Computed values

Pt2Te (P63/mmc, No. 194), substitutional I on the Te site (I_Te), substituted fraction x = 1/8 | r2SCAN | lattice constant a 3.913 Å | lattice constant c 8.903 Å | mean distance from the doped site to its 6 nearest neighbours 2.748 Å | change in volume per atom 0.595 %
Sn2Mo2S5Se3 (Cm), sheet, 1 layer | r2SCAN+D3(BJ) | formation energy -0.43 eV/atom
Y2Te3(010) surface (Fddd, No. 70), d_slab = 12.1 Å | HSE06 | theoretical band gap 1.51 eV
Cs3Ag3As2 (R-3m, No. 166) | r2SCAN+D3(BJ) (remark: doubtful: it includes the strain energy of another functional's geometry) | formation energy -0.42 eV/atom
Ta7Mo (Pmmm, No. 47), neutral Ta-on-Mo antisite (Ta_Mo), supercell size: 32 atoms | r2SCAN | density of states within about 0.4 eV of the Fermi level 1.151 states/eV per atom
ScFe5Ga7 (Imm2), neutral H interstitial, 26-atom cell | vdW-DF-C09 | density of states within about 0.4 eV of the Fermi level 0.620 states/eV per atom | spin polarisation near the Fermi level -22.90 % | net spin moment of the cell 17.91 μB | largest spin moment on one atom 2.211 μB
Zr2Ti3Ni2 (C2/m, No. 12) | PBEsol (remark: without LO-TO splitting) | highest zone-center phonon frequency 292 cm-1
Rb2OsF2Br4 (C2/m, No. 12), substitutional vanadium on the Os site, substituted fraction x = 1/4 | HSE06 | theoretical gap between filled and empty levels 1.659 eV | net spin moment of the cell 7 μB | largest spin moment on one atom 1.193 μB